DFT results

At the PBEsol level, InGa2Sb2As (Imm2) (remark: doubtful) shows a Debye characteristic temperature from elastic data of 245.1 K. According to RPBE, tetragonal ordered Sc₀.₅In₀.₅N (P4/mmm, no. 123) has an isotropic shear modulus μ (Hill approximation) of 107.6 GPa, a Young's modulus (Voigt–Reuss–Hill average) of 266.3 GPa, a C11 of 342.3 GPa, a C12 of 58.08 GPa and a C13 of 115.5 GPa. According to MACE-MPA-0 (machine-learned potential), La2RuAlO6 (P4/mmm) has a volume of 11.9 Å³/atom. According to r2SCAN, orthorhombic RuB₂ (-1% strain applied along the [001] axis) (remark: without LO-TO splitting) has a highest optical phonon frequency at Γ of 819 cm^-1.